With r²SCAN+rVV10, we obtain for the reaction H2O → OH* + H* (dissociative adsorption) on clean β-Ga$_{2}$O$_{3}$(010) (1.37 nm² cell) (remark: not checked against measurements) an E$_{ads}$ of the unreacted molecule (negative = bound) of -1.75 eV, a ΔE$_{rxn}$ from the separated reactants to the product of -1.85 eV and an energy change from the separated reactants to the product, at the best site located of -2.69 eV. With r²SCAN+rVV10, we obtain for a surface Co atom (bonded to 9 Co, and to As of the adsorbate; 0.1 Å above the adsorbate-free surface's top heavy atom) beside intact adsorbed AsH3 on clean (0001) surface of cobalt (coverage 1.19 per nm²) (remark: at best metastable, as a reacted form is lower) a d$_{min}$(Co–Co) of 2.46 Å, a longest Co-Co bond distance of 2.48 Å and a d(Co–As_ads) of 2.31 Å.